Computed values

Crystal, System, Functional, Remark, Result
Ti substituting for Si at the coincidence interface of C54 TiSi2(001) with two sheets of graphene, "one antisite atom per 0.59 nm², matched at 1:4 surface cells, rotated by 0.1°, graphene strained by -2.8% and -3.4%, with a the shortest axis and c the longest", r2SCAN+rVV10, "not checked against measurements; an idealized interface, with no sites tried inside the graphene", "ΔE_seg (free surface) for an antisite atom moving from a bulk TiSi2 substitutional site onto the TiSi2 fracture surface, negative if bound -1.97 eV"
As substituting for Si at the coincidence interface of C54 TiSi2(001) with Ta-terminated WC-type TaN(0001), "one solute atom per 1.38 nm², matched at 7:19 surface cells, rotated by 4.2°, TaN strained by -1.2% and -1.8%, with a the shortest axis and c the longest", DFT-r2SCAN, "not checked against measurements; an idealized interface, with no sites tried inside the TaN; the host has moments that may be an artifact; the conductor would break within itself first", surface segregation energy from a substitutional site in bulk TiSi2 to the TaN fracture surface (negative if favorable) -1.98 eV